Calculated properties

[transition-state theory on r²SCAN+rVV10] bare C54-TiSi2(001), reaction HfCp(OMe)3 → Hf(C5H5)(OMe)2* + OMe* (HfCp(OMe)3 = (cyclopentadienyl)trimethoxohafnium), 1.57 nm² cell, gas at 10 Pa (remark: this method missed its lab check on sticking probabilities; other bonds change too; the slab has a lower form): log10 of the forward prefactor in s⁻¹ at 250 °C, with the adsorbed state as the initial state = 12.5, decadic logarithm of the rate coefficient in s⁻¹ for reaction out of the adsorbed state at 250 °C = 7.7
[transition-state theory on optB88-vdW//r²SCAN+rVV10] bare W(110) surface, reaction [C4H9S]* + MoO2Br2 → Br* + [C4H9S]MoO2Br at a full inhibitor layer of butanethiol (bound by BuSH → C4H9S* + ½ H2; 6.1 per nm²), 1.48 nm² supercell, gas pressure 10 Pa (remark: not checked against measurements; from a constrained structure, not a true saddle; the adsorbed precursor is ionized, so this holds only at about one per cell; the top may be a constrained point on the way into the layer; with estimated vibrations): decadic logarithm of the rate coefficient in s⁻¹ for reaction out of the adsorbed state at 400 °C = -12.8
[transition-state theory on rev-vdW-DF2//r²SCAN+rVV10] bare Mo(110) surface, reaction C2H5* + H2 → C2H6 + H* at a full inhibitor layer of iodoethane (bound by EtI → C2H5* + I*; 2.6 per nm²), 1.54 nm² supercell, gas pressure 10 Pa (remark: r2SCAN+rVV10 missed its lab check on layers' densities and losses; a lower path may exist; the saddle may be that of another motion): E_a(from adsorbed state, 250 °C) in the Arrhenius rate law = 0.55 eV, decadic logarithm of the rate coefficient in s⁻¹ for reaction out of the adsorbed state at 250 °C = 4.5, log k_b (base 10, backward reaction, s⁻¹) at 250 °C = -0.3, log10 of the reaction probability per impingement at T = 250 °C = -7.5
[transition-state theory on optB88-vdW//r²SCAN+rVV10] TiN(111), with a full layer of O in the places of the next N, and H on one O in three, reaction O-H* + Hf(MeCp)2Me2 → O-Hf(MeCp)2Me* + CH4 (Hf(MeCp)2Me2 = dimethylbis(methylcyclopentadienyl)hafnium), 1.62 nm² cell, gas at 10 Pa (remark: r2SCAN+rVV10 missed its lab check on sticking probabilities; a higher saddle may lie on the way): E_a(from adsorbed state, 250 °C) in the Arrhenius rate law = 0.60 eV, decadic logarithm of the rate coefficient in s⁻¹ for reaction out of the adsorbed state at 250 °C = 6.3, log10 of the reaction probability per impingement at T = 250 °C = -1.2
[transition-state theory on rev-vdW-DF2//r²SCAN+rVV10] non-crystalline Al2O3 with 7.2 surface OH groups per square nanometer, reaction C8H17S* + H2 → OctSH + H* at a full inhibitor layer of 1-octanethiol (bound by OctSH + OH* → C8H17S* + H2O; 4.5 per nm²), 1.11 nm² supercell, gas pressure 10 Pa (remark: r2SCAN+rVV10 missed its lab check on layers' densities and losses; one patch of a glass that a learned potential made; the loss may only thin the layer; the slab has a lower form): log10 of the net rate per site in s⁻¹ at 150 °C, ignoring competing reactions = -14.2, log10 of the net rate per site in s⁻¹ at 250 °C, ignoring competing reactions = -11.0, log10 of the net rate per site in s⁻¹ at 350 °C, ignoring competing reactions = -8.8, log10 of the net rate per site in s⁻¹ at 450 °C, ignoring competing reactions = -7.3
[r²SCAN+rVV10] OH- and NH-terminated β-Si3N4(0001) (6.0 OH/nm², 6.0 NH/nm²), bis(ethylbenzene)molybdenum adsorbed, 1.50 nm² surface unit cell (remark: the slab has a lower form): minimum interatomic distance between Mo of the adsorbed molecule and H of the substrate surface = 2.63 Å, q_Bader of the adsorbed molecule = 0.09 e
[rev-vdW-DF2//r²SCAN+rVV10] non-crystalline HfO2 with 6.7 surface OH groups per square nanometer, reaction HfCl4 → HfCl3* + Cl* at a full inhibitor layer of butanoic acid (bound by nPrCOOH + OH* → C4H7O2* + H2O; 5.0 per nm²), 1.19 nm² surface unit cell (remark: not checked against measurements; in the adsorbed product the ligand only bridges to the surface; one patch of a glass that a learned potential made; other bonds change too; the inhibitors move aside, over an unknown barrier): reaction energy with the products still adsorbed, referenced to the separated reactants = -0.27 eV
[transition-state theory on r²SCAN+rVV10] bare Ru(10-10), reaction Ru(EtCp)2 → C14H17Ru* + H* (by C-H scission; Ru(EtCp)2 = bis(ethylcyclopentadienyl)ruthenium) at a full inhibitor layer of aniline (bound by aniline → C6H6N* + ½ H2; 3.3 per nm²), 0.92 nm² cell, gas at 10 Pa (remark: not checked against measurements; r2SCAN+rVV10's magnetism here may be an artefact; the inhibitors move aside, over an unknown barrier; with estimated vibrations): log k_b (base 10, backward reaction, s⁻¹) at 250 °C = 9.3, log10 of the reaction probability per impingement at T = 250 °C = -15.3
[transition-state theory on r²SCAN+rVV10] amorphous MoO3 with 4.1 OH per nm² (a model of molybdenum's native oxide), carrying the product of O-H* + MoO2Br2 → O-MoO2Br* + HBr, reaction MoO2Br* + H2 → (MoO2Br·H2)* (with its H-H bond parted), 1.46 nm² cell, gas at 10 Pa (remark: not checked against measurements; a structure isn't fully relaxed; one patch of a glass that a learned potential made; the path was followed in a higher electronic state; the precursor's own reaction is doubtful; with estimated vibrations): log10 of the net rate per site in s⁻¹ at 150 °C, ignoring competing reactions = -17.6, log10 of the net rate per site in s⁻¹ at 250 °C, ignoring competing reactions = -13.8, log10 of the net rate per site in s⁻¹ at 350 °C, ignoring competing reactions = -11.2, log10 of the net rate per site in s⁻¹ at 450 °C, ignoring competing reactions = -9.3
[transition-state theory on rev-vdW-DF2//r²SCAN+rVV10] bare Cu(111) surface, reaction [C3H7O]* + Ru(EtCp)2 → EtCp* + [C3H7O]Ru(EtCp) (Ru(EtCp)2 = bis(ethylcyclopentadienyl)ruthenium) at a full inhibitor layer of isopropanol (bound by iPrOH → C3H7O* + ½ H2; 3.4 per nm²), 1.48 nm² supercell, gas pressure 10 Pa (remark: not checked against measurements; a lower path may exist; an inhibitor lifts off the surface, over an unknown barrier; from a constrained structure, not a true saddle; includes a rearrangement of the surface; the products lie above the transition state; the top may be a constrained point on the way into the layer; with estimated vibrations): log10 of the net rate per site in s⁻¹ at 150 °C, ignoring competing reactions = -24.7, log10 of the net rate per site in s⁻¹ at 250 °C, ignoring competing reactions = -19.3, log10 of the net rate per site in s⁻¹ at 350 °C, ignoring competing reactions = -15.7
[optB88-vdW//r²SCAN+rVV10] Cl-terminated Si(100)-(2×1), one Cl per surface dimer atom, reaction Cl* + Si3H8 → H* + SiH(SiH3)2Cl, 1.18 nm² surface unit cell (remark: not checked against measurements): reaction energy with the products still adsorbed, referenced to the separated reactants = -0.52 eV, reaction energy from the separated reactants to the separated products = 0.05 eV, reaction energy for desorption of the gaseous product = 0.56 eV
[transition-state theory on rev-vdW-DF2//r²SCAN+rVV10] methylated amorphous SiO2 (a model of SiOCH), with 2.8 Si-CH3 and 1.4 OH per nm², reaction O-[C3H9Si]* + AlH3(NMe3) → O-AlH2(NMe3)* + [C3H9Si]H (AlH3(NMe3) = trihydrido(trimethylamine)aluminium) at a full inhibitor layer of (dimethylamino)trimethylsilane (bound by SiMe3(NMe2) + H* → SiC3H9* + C2H7N; 0.7 per nm²), 1.45 nm² cell, gas at 10 Pa (remark: not checked against measurements; an unconfirmed saddle; one patch of a glass that a learned potential made; the slab may have a lower form; with estimated vibrations): decadic logarithm of the rate coefficient in s⁻¹ for reaction out of the adsorbed state at 250 °C = 1.7
[transition-state theory on rev-vdW-DF2//r²SCAN+rVV10] AlN(0001), with NH2 on three in four of the top Al atoms and NH3 on the rest, carrying the product of N-H* + RuCp2 → N-Ru(C5H5)* + CpH, reaction Ru(C5H5)* + H2 → RuH* + CpH, 1.00 nm² supercell, gas pressure 10 Pa (remark: not checked against measurements; a structure isn't fully relaxed; an approximate top, which may be no true saddle; the polar slab has an unscreened field; the product can fall back, so it assumes a further step that takes 1 s; the reference surface relaxed to a lower form; the saddle covers only part of the step): log10 of the net rate per site in s⁻¹ at 150 °C, ignoring competing reactions = -24.6, log10 of the net rate per site in s⁻¹ at 250 °C, ignoring competing reactions = -22.0, log10 of the net rate per site in s⁻¹ at 350 °C, ignoring competing reactions = -19.7, log10 of the net rate per site in s⁻¹ at 450 °C, ignoring competing reactions = -16.2
[r²SCAN+rVV10] hydroxylated monoclinic ZrO2(-111), with 4.5 bridging OH per nm², reaction O-H* + MoO2Cl2 → O-MoO2Cl* + HCl at a full inhibitor layer of butanethiol (bound by BuSH + OH* → C4H9S* + H2O; 3.0 per nm²), 1.33 nm² cell (remark: not checked against measurements; from a constrained structure, not a true saddle; the products lie above the transition state): transition-state energy relative to the separated reactants = -0.97 eV, change in transition-state energy due to the inhibitor (inhibited − uninhibited, most favorable site on each) = 1.20 eV
[transition-state theory on rev-vdW-DF2//r²SCAN+rVV10] hydroxylated hexagonal La2O3(0001), with 10.0 OH per nm², reaction O-H* + HfCl4 → O-HfCl3* + HCl at a full inhibitor layer of butanethiol (bound by BuSH + OH* → C4H9S* + H2O; 5.8 per nm²), less one molecule per cell,, 1.20 nm² cell, gas at 10 Pa (remark: not checked against measurements; from a constrained structure, not a true saddle; the separated products may be too high; the slab has a lower form; the surface has many forms, and lower ones may exist; the true top may be higher; with estimated vibrations): log10 of the net rate per site in s⁻¹ at 150 °C, ignoring competing reactions = -3.7, log10 of the net rate per site in s⁻¹ at 250 °C, ignoring competing reactions = -3.0, log10 of the net rate per site in s⁻¹ at 350 °C, ignoring competing reactions = -2.6